First-principles data

Formula; Symmetry; Case; Method; Remark; Defect formation energy [eV]
CsMnAs; #129; neutral cesium vacancy defect, 24-atom simulation cell, with respect to the elemental phases; LDA; doubtful: it includes the strain energy of another functional's geometry; 1.31
ScRhPt2; #123; neutral scandium vacancy defect, 32-atom simulation cell, with respect to the elemental phases; SOGGA11; -; 5.10
La2Zr2GeO9; #12; neutral zirconium-on-lanthanum antisite (14-fold site), 28-atom simulation cell, with respect to the elemental phases; r²SCAN+rVV10; -; 3.33
Ga7PAs4Sb2; C2; neutral As-on-Sb antisite (site 2 of 2), 28-atom cell, from the pure elements; PBEsol+D3; doubtful: it includes the strain energy of another functional's geometry; -0.52
SrIr2Si2; #139; neutral silicon-on-iridium antisite, 45-atom simulation cell, with respect to the elemental phases; HSE06; doubtful: it includes the strain energy of another functional's geometry; 3.37
Ca3Cu4; #148; neutral native calcium interstitial, Cu-rich limit, 28-atom supercell; PBEsol; doubtful: the cell, or its vacuum, may be too small for this result; 0.33
Ti4SnC2Se; #187; neutral selenium-on-titanium antisite (site 1 of 2), 32-atom simulation cell, with respect to the elemental phases; PBEsol; -; 5.86
ordered NiSe0.5S1.5; -; neutral selenium vacancy defect in a sheet, 36-atom simulation cell, with respect to the elemental phases; OFR2; doubtful: it includes the strain energy of another functional's geometry; 0.72
In3Sn; #123; neutral interstitial boron, In-rich limit, 32-atom supercell; OFR2; doubtful: it includes the strain energy of another functional's geometry; 1.82
HfTiNi2Cu2Ga2; #115; neutral copper vacancy defect, 32-atom simulation cell, with respect to the elemental phases; r²SCAN+rVV10+SOC; doubtful: it includes the strain energy of another functional's geometry; 0.19
Ta4Nb4CN3; #156; neutral carbon-on-nitrogen antisite (site 3 of 3), 48-atom simulation cell, with respect to the elemental phases; SevenNet-l3i5 (machine-learned potential); -; 0.81
Co2ZnSn4; #166; neutral zinc-on-cobalt antisite, 28-atom simulation cell, with respect to the elemental phases; r2SCAN; -; 0.33
Pb2CdSeTe2; P-3m1; neutral Te vacancy, 24-atom cell, from the pure elements; MACE-MPA-0 (machine-learned potential); -; 1.33
TiNbC2; #123; neutral titanium vacancy defect, 32-atom simulation cell, with respect to the elemental phases; PET-MAD-S 1.6 (machine-learned potential); -; 6.65
Cd3Zn3S4Te2; #8; neutral zinc-on-cadmium antisite (site 3 of 3), 36-atom simulation cell, with respect to the elemental phases; PBEsol; -; -0.13
In2Ga4P5Sb; #8; neutral indium vacancy defect (next to 4 P), 36-atom simulation cell, with respect to the elemental phases; optPBE-vdW; doubtful: it includes the strain energy of another functional's geometry; 2.82